Computed values

[HSE06] 4H-carborundum, sulfur–vacancy complex (S_C–V_Si), ground-state configuration in each charge state (remark: the spin is unsure; not checked against measurements): relaxation volume in charge state +1 with the Fermi level at the valence band maximum = 8.3 Å^3, relaxation volume in charge state +1 with the Fermi level at the conduction band minimum = 8.7 Å^3, slope of defect formation energy vs. (001) biaxial tensile strain, charge state +1, Fermi level at VBM = -229 meV/%, strain derivative of the defect formation energy for uniaxial stress along [100] (tensile strain positive), charge state +1, E_F at the VBM, minimum over defect orientations = -116 meV/%, formation energy change per unit tensile strain under [100] uniaxial stress, highest value over orientations, q = +1, E_F at the valence band maximum = -78 meV/%
[DD-r²SCAN] α-quartz silicon dioxide, phosphorus–zirconium complex (P_Si–Zr_Si), ground-state configuration in each charge state (remark: not checked against measurements): relaxation volume in charge state +1 with the Fermi level at the valence band maximum = 13.0 Å^3, relaxation volume in charge state +1 with the Fermi level at the conduction band minimum = 33.7 Å^3, slope of defect formation energy vs. (001) biaxial tensile strain, charge state +1, Fermi level at VBM = -50 meV/%, strain derivative of the defect formation energy for uniaxial stress along [100] (tensile strain positive), charge state +1, E_F at the VBM, minimum over defect orientations = -63 meV/%, formation energy change per unit tensile strain under [100] uniaxial stress, highest value over orientations, q = +1, E_F at the valence band maximum = 55 meV/%
[HSE06] monoclinic HfO2 (P21/c), F on O's site next to S on O's site, in its lowest form at each charge (remark: not checked against measurements): relaxation volume in charge state -1 with the Fermi level at the valence band maximum = 12.3 Å^3, relaxation volume in charge state -1 with the Fermi level at the conduction band minimum = 12.2 Å^3, slope of defect formation energy vs. (001) biaxial tensile strain, charge state -1, Fermi level at VBM = -167 meV/%, formation energy strain slope, uniaxial tension ∥ [100], q = -1, E_F − E_VBM = 0 = -138 meV/%
[r2SCAN] rutile GeO2 (P42/mnm), interstitial Cu, in the lowest form on its migration path (remark: a rival form or path lies close; not checked against measurements): relaxation volume in charge state +1 with the Fermi level at the valence band maximum = 14.0 Å^3, relaxation volume in charge state +1 with the Fermi level at the conduction band minimum = 22.2 Å^3
[DD-r²SCAN] zinc blende ZnSe, zinc divacancy (V_Zn–V_Zn), ground-state configuration in each charge state (remark: not checked against measurements): relaxation volume in charge state -2 with the Fermi level at the valence band maximum = -14.0 Å^3, relaxation volume in charge state -2 with the Fermi level at the conduction band minimum = -36.4 Å^3, (dE_f/dε_∥)_min over orientations, (001) biaxial strain, tension positive, q = -2, E_F = E_VBM = 16 meV/%, maximum dE_f/dε over defect orientations for biaxial tensile strain in the (001) plane, q = -2, E_F at the VBM = 112 meV/%, strain derivative of the defect formation energy for uniaxial stress along [110] (tensile strain positive), charge state -2, E_F at the VBM, minimum over defect orientations = 3 meV/%, formation energy change per unit tensile strain under [110] uniaxial stress, highest value over orientations, q = -2, E_F at the valence band maximum = 90 meV/%
[HSE06] beta-Ga2O3 (C2/m), Ir on Ga's site, in its lowest form at each charge (remark: not checked against measurements): relaxation volume in charge state +1 with the Fermi level at the valence band maximum = 2.6 Å^3, relaxation volume in charge state +1 with the Fermi level at the conduction band minimum = 10.0 Å^3
[DD-r²SCAN] hexagonal gallium(III) nitride, manganese–fluorine complex (Mn_Ga–F_i), ground-state configuration in each charge state (remark: not checked against measurements): relaxation volume in charge state +1 with the Fermi level at the valence band maximum = 6.5 Å^3, relaxation volume in charge state +1 with the Fermi level at the conduction band minimum = 12.6 Å^3, slope of defect formation energy vs. (001) biaxial tensile strain, charge state +1, Fermi level at VBM = -169 meV/%, strain derivative of the defect formation energy for uniaxial stress along [100] (tensile strain positive), charge state +1, E_F at the VBM, minimum over defect orientations = -63 meV/%, formation energy change per unit tensile strain under [100] uniaxial stress, highest value over orientations, q = +1, E_F at the valence band maximum = -45 meV/%
[HSE06] diamond (carbon), boron–tin complex (B_C–Sn_C), ground-state configuration in each charge state (remark: the pair may not be bound): relaxation volume in charge state -1 with the Fermi level at the valence band maximum = 18.0 Å^3, relaxation volume in charge state -1 with the Fermi level at the conduction band minimum = 17.2 Å^3, slope of defect formation energy vs. (001) biaxial tensile strain, charge state -1, Fermi level at VBM = -932 meV/%, strain derivative of the defect formation energy for uniaxial stress along [110] (tensile strain positive), charge state -1, E_F at the VBM, minimum over defect orientations = -464 meV/%, formation energy change per unit tensile strain under [110] uniaxial stress, highest value over orientations, q = -1, E_F at the valence band maximum = -459 meV/%
[HSE06] α-aluminium oxide, calcium–zirconium complex (Ca_Al–Zr_Al), ground-state configuration in each charge state (remark: not checked against measurements): relaxation volume ΔV_rel of the 0 charge state = 22.6 Å^3, slope of the defect formation energy versus biaxial strain in the (001) plane (tensile positive) for charge state 0 = -686 meV/%, formation energy change per unit tensile strain under [100] uniaxial stress, defect charge 0 = -241 meV/%
[HSE06] ordered Hf0.5Zr0.5O2 (Pc, no. 7), gallium–yttrium complex (Ga_Hf–Y_Zr), ordered alloy, lowest-energy configuration for each charge state (remark: not checked against measurements): relaxation volume ΔV_rel of the 0 charge state = 8.6 Å^3, slope of the defect formation energy versus biaxial strain in the (001) plane (tensile positive) for charge state 0 = -125 meV/%, formation energy change per unit tensile strain under [100] uniaxial stress, defect charge 0 = 3 meV/%
[HSE06] monoclinic ZrO2 (P21/c), Ga on Zr's site next to N on O's site, in its lowest form at each charge (remark: not checked against measurements): relaxation volume in charge state +3 with the Fermi level at the valence band maximum = 6.1 Å^3, relaxation volume in charge state +3 with the Fermi level at the conduction band minimum = 4.4 Å^3
[r2SCAN] wolfram (W) (Im-3m, no. 229), manganese-vacancy complex (Mn_W–V_W), lowest-energy structure on the migration pathway (remark: the same calculation in PBEsol missed its lab check): relaxation volume ΔV_rel = -7.4 Å^3
[PBEsol] cubic yttrium(III) oxide, zirconium–vacancy complex (Zr_Y–V_Y), lowest-energy structure on the migration pathway (remark: a rival form or path lies close; not checked against measurements): relaxation volume in charge state -2 with the Fermi level at the valence band maximum = 3.1 Å^3, relaxation volume in charge state -2 with the Fermi level at the conduction band minimum = -5.1 Å^3
[DD-r²SCAN] cubic gallium(III) arsenide, beryllium–vacancy complex (Be_Ga–V_As), ground-state configuration in each charge state: relaxation volume in charge state +2 with the Fermi level at the valence band maximum = 10.6 Å^3, relaxation volume in charge state +2 with the Fermi level at the conduction band minimum = 47.1 Å^3, slope of defect formation energy vs. (001) biaxial tensile strain, charge state +2, Fermi level at VBM = -57 meV/%, strain derivative of the defect formation energy for uniaxial stress along [110] (tensile strain positive), charge state +2, E_F at the VBM, minimum over defect orientations = -32 meV/%, formation energy change per unit tensile strain under [110] uniaxial stress, highest value over orientations, q = +2, E_F at the valence band maximum = -24 meV/%
[r2SCAN] Mo2C (Pbcn), B migration by the interstitial mechanism, at the highest saddle for diffusion in three dimensions, B next to 1 C and 2 Mo (remark: rough, from a coarse k-mesh): relaxation volume ΔV_rel = 9.0 Å^3
[DD-r²SCAN] CuAu-I ordered InGaAs2 (P-4m2), Sn on In's site next to a vacancy of Ga, an ordered alloy, in its lowest form at each charge (remark: not checked against measurements): relaxation volume in charge state -2 with the Fermi level at the valence band maximum = -13.6 Å^3, relaxation volume in charge state -2 with the Fermi level at the conduction band minimum = -45.5 Å^3, slope of defect formation energy vs. (001) biaxial tensile strain, charge state -2, Fermi level at VBM = 91 meV/%, min. dE_f/dε over orientations (uniaxial stress ∥ [100], tetragonal cell, tensile ε > 0, q = -2, E_F = E_VBM) = 43 meV/%, upper limit over orientations of the formation energy vs. tensile strain slope, [100] uniaxial stress in the tetragonal setting, charge -2, Fermi energy at the valence band edge = 46 meV/%
[r2SCAN] magnesia (MgO) (Fm-3m, no. 225), boron–titanium complex (B_Mg–Ti_Mg), ground-state configuration in each charge state (remark: not checked against measurements): relaxation volume in charge state +1 with the Fermi level at the valence band maximum = 6.6 Å^3, relaxation volume in charge state +1 with the Fermi level at the conduction band minimum = 16.4 Å^3